Au2Zn (No. 36); PET-OMat-S (machine-learned potential); incompressibility 107 GPa
PtSi (No. 221); WC; density of states N(E) averaged over approximately E_F ± 0.4 eV 0.370 states/eV per atom
Cu4In2ScTi (No. 123); HSE06 hybrid DFT; formation enthalpy -0.28 eV atom⁻¹
Ba2IrO4 (I4/mmm), +3.6% shear strain between [100] and [001]; HSE06 hybrid DFT; min. optical phonon freq. at Γ (imag. as negative) 94.24 cm^-1
AgCuZn2 (No. 59); PET-OMat-S (machine-learned potential); θ_D from the mean sound velocity 202.7 K
Mg2Co3Ga (R-3m); SevenNet-l3i5 (machine-learned potential) (remark: without LO-TO splitting); highest-frequency Γ mode without LO–TO splitting 316 cm^-1
AsB2P (No. 115), at a pressure of 12 GPa; HSE06 hybrid DFT; calculated minimum vertical band gap 1.923 eV
CHf3N3Nb (No. 221); PBEsol+DMFT; largest local d moment surviving at long times in the paramagnet 0.139 Bohr magnetons; largest instantaneous d-electron local moment 1.614 Bohr magnetons; mass enhancement factor 1.085
MoNi (P4/nmm); GGA-PBEsol; mean atomic volume 12.9 Å3/atom
CaCuGe2Pt (No. 119); r2SCAN meta-GGA; density of states N(E) averaged over approximately E_F ± 0.2 eV 0.440 states/eV per atom; direction-averaged ω_p 5.580 eV; Drude plasma frequency for light polarized in the basal plane 5.317 eV; ħω_p,c 6.071 eV; orientation-averaged ρλ product 11.95 10⁻¹⁶ Ω m²; basal-plane ρλ 12.13 10⁻¹⁶ Ω m²
NaInSTe (Cc); HSE06 hybrid DFT; mean atomic volume 32.1 Å3/atom
Ba3Te6Ti2 (No. 139); GGA-PBEsol; c13 19.00 GPa; c33 56.53 GPa; c44 7.38 GPa; maximum local spin moment 0.602 Bohr magnetons; VRH Poisson's ratio 0.335; longitudinal sound speed in the polycrystalline material 3.113 km s⁻¹
α-copper indium diselenide, biaxial ε_∥ = +2.4%, (110) plane; PET-OMat-S (machine-learned potential); min. optical phonon freq. at Γ (imag. as negative) 55.39 cm^-1
MgSe4Zn3 (No. 115), in the unit cell of MgZn3S4; HSE06 hybrid DFT; calculated band gap 3.34 eV
Al2C3Ta (No. 164), biaxial ε_∥ = -2%, (10-10) plane; r2SCAN meta-GGA; density of states N(E) averaged over approximately E_F ± 0.2 eV 0.278 states/eV per atom; strain energy per atom 12.64 meV/atom; mean biaxial stress (tension positive) -10.23 GPa
Nb6PdPt (No. 200); WC; density of states N(E) averaged over approximately E_F ± 0.4 eV 1.110 states/eV per atom
H2S3SeY2 (No. 6), uniaxial [010] strain of +1.5%, laterally clamped; PET-OMat-S+D3(BJ) (machine-learned potential) (remark: without LO-TO splitting); highest-frequency Γ mode without LO–TO splitting 2582 cm^-1
AlAsB3N3 (No. 8); GFN1-xTB (tight binding) (remark: doubtful: the gap is so narrow that the bands may be crossed or inverted); calculated band gap 0.12 eV
CuTe4Zn3 (No. 215), +2% (110) biaxial strain, out-of-plane dimension fixed; MACE-MPA-0 (machine-learned potential) (remark: without LO-TO splitting); highest-frequency Γ mode without LO–TO splitting 152 cm^-1
AsN6Sb (No. 146); r2SCAN meta-GGA; calculated minimum vertical band gap 1.197 eV
Ag2BaSe2 (No. 139); GGA-PBEsol; mean atomic volume 23.8 Å3/atom
AsIn6P2Sb3 (No. 12); GGA-PBEsol; min. optical phonon freq. at Γ (imag. as negative) 42.01 cm^-1
AlInSe2 (No. 15); DFT-LDA (remark: doubtful: it includes the strain energy of another functional's geometry); formation enthalpy -0.64 eV atom⁻¹
Zr2RuN3 (P-3m1); PET-OMat-S (machine-learned potential); min. optical phonon freq. at Γ (imag. as negative) 109.6 cm^-1